{"formula": "RuFeS4", "sg": "P2/m", "case": "under +1.5% of biaxial strain in the (010) plane (on the ordered crystal's own axes)", "xc": "GGA-PBEsol", "length of lattice vector a [angstrom]": 4.523, "length of lattice vector b [angstrom]": 3.421, "unit-cell parameter c [angstrom]": 5.560}
{"formula": "PtSi", "case": "(100) film, about 11 Å thick", "xc": "GGA-PBEsol", "length of lattice vector a [angstrom]": 3.605, "length of lattice vector b [angstrom]": 5.911, "mean nearest-neighbor separation [angstrom]": 2.396, "thickness excluding van der Waals radii [angstrom]": 10.18}
{"formula": "Ta3NbC4", "sg": "P4/mmm", "xc": "GGA-PBE", "length of lattice vector a [angstrom]": 3.164, "unit-cell parameter c [angstrom]": 8.963}
{"formula": "GeNiSi", "case": "(110) film, about 8 Å thick", "xc": "GGA-PBEsol", "length of lattice vector a [angstrom]": 3.915, "length of lattice vector b [angstrom]": 5.537, "mean nearest-neighbor separation [angstrom]": 2.354, "thickness excluding van der Waals radii [angstrom]": 6.074}
{"formula": "2H-WS2", "sg": "P63/mmc", "case": "Cl substituting for S, under +2.4% of biaxial strain in the (0001) plane, 1 in 16", "xc": "PBE+D3(BJ)", "length of lattice vector a [angstrom]": 3.229, "unit-cell parameter c [angstrom]": 12.06, "average distance from the dopant site to its 3 nearest neighbors [angstrom]": 2.539, "relative variation of the volume per atom [%]": 0.057}
{"formula": "Cu7AgO4", "sg": "C2/m", "xc": "GGA-PBEsol", "length of lattice vector a [angstrom]": 6.352, "length of lattice vector b [angstrom]": 5.754, "unit-cell parameter c [angstrom]": 8.742}
{"formula": "VTaBe2B2", "sg": "P-6m2", "xc": "GGA-PBEsol", "length of lattice vector a [angstrom]": 3.211, "unit-cell parameter c [angstrom]": 6.160}
{"formula": "Mg4GeSiO8", "sg": "P3m1", "xc": "r²SCAN", "length of lattice vector a [angstrom]": 5.955, "unit-cell parameter c [angstrom]": 4.856}